Calculated properties

formula, case, functional, remark, excess energy of the equally strained parent bulk over the zero-strain bulk monoclinic polymorph (P21/c) [meV per cation]
freestanding (111)-oriented cubic Fm-3m HfO2 thin film with a thickness of 5 cation layers, "at -1.5% biaxial strain, bare, held to its symmetry", r2SCAN on r2SCAN+rVV10 geometries, not checked against measurements, 252.9
"t-Hf0.5Zr0.5O2 (110) slab in vacuum (P42/nmc, 6 cation layers)", "uncapped, strained -1.5% along both in-plane axes, Hf and Zr each occupying every other cation plane, face indexed on a 3.6 × 3.6 × 5.2 Å lattice", one-shot HSE06 on r2SCAN+rVV10 orbitals and geometries, not checked against measurements, 146.9
"slab model of the antipolar orthorhombic Pbca ZrO2 (010) surface (free-standing, 6 cation layers)", "hkl for a 10.1 × 5.3 × 5.1 Å cell, ε_biax = +3%, bare", r2SCAN+rVV10, not checked against measurements, 96.1